First-principles data

- gaseous SeCl(OiPr), name: chloro(isopropoxo)selenium: ωB97M-V//ωB97X-D3(BJ) (remark: not checked against measurements; the ion is at best metastable) adiabatic IE 8.43 eV
- diamond-cubic Ge [Fd-3m], Ru on Ge's site, in its lowest form at each charge: DD-r2SCAN (remark: one charge would lose its carrier to a band) acceptor level (0/-1) above Ev 0.73 eV, dε(0/-1)/dP, referenced to the VBM 11 meV/GPa, linear pressure coefficient of E_CBM − ε(0/-1) 37 meV/GPa
- oxygen interstitial defect in a-In-Ga-O, In/Ga = 1/5, site that forms a peroxide in charge state 0, with one O bonded to Ga at 2.00 and 2.02 Å and the other to Ga at 1.86 Å and In at 2.52 Å: HSE06 (remark: a learned potential made the glass; not checked against measurements, and a related check on crystals missed; one site in one model) transition level (0/-2) above Ev 2.00 eV
- amorphous indium gallium zinc oxide with an atomic ratio of In:Ga:Zn = 5:1:6, H atom (neighbours Zn at 1.65 Å (which has 3 O), In at 1.88 Å (5 O); nearest O at 2.44 and 2.66 Å) at an O vacancy holding one H (charge 0; as H on metal; the missing O was bonded to 1 In and 3 Zn; nearest metals Zn at 1.9 Å, Zn at 2.0 Å, In at 2.2 Å, Zn at 2.2 Å and Zn at 3.1 Å): HSE06 on r2SCAN geometries (remark: not checked against measurements; a learned potential made the glass; it may ionize in a larger cell; this form is never the stable one in HSE06) ¹H isotropic hyperfine coupling constant 23.8 MHz, smallest-magnitude eigenvalue of the ¹H hyperfine matrix 21.7 MHz, principal hyperfine parameter Aii of ¹H (second largest in magnitude) 22.1 MHz, ¹H hyperfine coupling tensor principal component (largest in magnitude) 27.6 MHz
- bare Ru(0001) substrate, ordered monolayer of the phosphonic acid C11H26NO3P (R-PO(OH)2 → RPO3H* + ½ H2, R = 11-aminoundecyl), areal density 3.17 nm⁻², 1-molecule supercell: optB88-vdW on rev-vdW-DF2 geometries (remark: this kind of calculation missed its lab check; such changes were mostly too negative; noisy by about 0.05 eV) work function difference (coated minus uncoated) -2.59 eV
- the first transition state in the aqueous oxidation of the Ge-Ge bond of GeH2F-GeH3 (a cluster model of germanium) by peracetic acid, 3 further explicit waters, etchant at 1 mol/L, multistep oxidation; at this point: Ge-O forms and 2 H transfers: ωB97M-V/SMD//B3LYP-D4 Wiberg bond index of the Ge–Ge bond to the leaving group 0.96, charge of the central Ge in Knizia's intrinsic atomic orbital scheme 0.73 e, leaving Ge atom charge (IAO) 0.24 e, Ge-O Wiberg bond order (forming bond) 0.32
- ruthenium monoaluminide [Pm3̄m, #221], Cu substitutional on Ru: r2SCAN Cu Bader charge -0.72 e, Cu magnetic moment 0.0 Bohr magnetons, relaxation volume ΔV_rel -0.7 Å^3, d_min(Cu-Al) 2.63 Å, d_min(Cu-Ru) 2.93 Å
- amorphous Si3N4 with 4.3 NH2 and 4.3 NH per nm², bis(ethylcyclopentadienyl)ruthenium adsorbed on a full inhibitor layer of acetic acid (bound by AcOH + NH2* → C2H3O2* + NH3; 4.3 per nm²), less one molecule per cell,, 1.16 nm² cell, gas at 10 Pa: transition-state theory on rev-vdW-DF2//r2SCAN+rVV10 (remark: not checked against measurements; one patch of a glass that a learned potential made; the slab has a lower form; with estimated vibrations) log10 θeq of the intact molecule at 250 °C, neglecting reactions -7.4